Task: estimate the r2SCAN+rVV10//rev-vdW-DF2 result for the HCOOH + O → HCOO + OH reaction with all species adsorbed on Ru(10-11) (remark: not checked against measurements).
Answer: reaction energy (each species adsorbed separately) -0.47 eV

Task: estimate the rev-vdW-DF2//r2SCAN+rVV10 result for the reaction Ru(tmm)(CO)3 → Ru(tmm)(CO)2* + CO* (Ru(tmm)(CO)3 = tricarbonyl(trimethylenemethane)ruthenium) at a full inhibitor layer of acetylacetone (enol) (bound by Hacac → C5H7O2* + ½ H2; 3.3 per nm²) on bare Mo(110) surface (cell footprint 1.54 nm²) (remark: not checked against measurements).
Answer: reaction energy (from the separated reactants to the adsorbed products) 0.55 eV